Calculated properties

At the PBEsol level, InAl5As6 in R3, No. 146 shows an average volume per atom of 24 Å³/atom.